Calculated properties

Crystal  System  Theory  Remark  (0/-2) charge transition level above the VBM of monoclinic HfO$_2$ [eV]
an O vacancy near the interface of monoclinic HfO2(001) on amorphous SiO2  3.4 Å into the monoclinic HfO2 from interface 1, at a site bonded to 3 Hf  TASK  one site in one model; the same calculation in HSE06 missed its lab check  5.17